DFT results

According to transition-state theory on rev-vdW-DF2//r²SCAN+rVV10 (no better than guessing on published processes), the initial uptake of AlCl3 with no inhibitor on bare Cu(111) vs. methylated a-SiO₂ as a SiOCH model (2.8 nm⁻² Si-CH₃, 1.4 nm⁻² OH) (precursor at 10 Pa) (remark: this method missed its lab check on sticking probabilities; first steps on ideal surfaces, not a film's selectivity; one patch of a glass that a learned potential made; the limits are for a further step that takes 1 s or no time; the slab may have a lower form; this approach missed its lab check on selectivity; uptake on Cu(111) may be too high) has a minimum log10 ratio of the uptake rate on Cu(111) to that on SiOCH at 150 °C of -3.7, a minimum log10 ratio of the uptake rate on Cu(111) to that on SiOCH at 250 °C of -6.0, a minimum log10 ratio of the uptake rate on Cu(111) to that on SiOCH at 350 °C of -7.4, an upper bound for the uptake rate on Cu(111) relative to that on SiOCH, as log10, at 150 °C of 0.0, an upper bound for the uptake rate on Cu(111) relative to that on SiOCH, as log10, at 250 °C of 0.0 and an upper bound for the uptake rate on Cu(111) relative to that on SiOCH, as log10, at 350 °C of 0.2.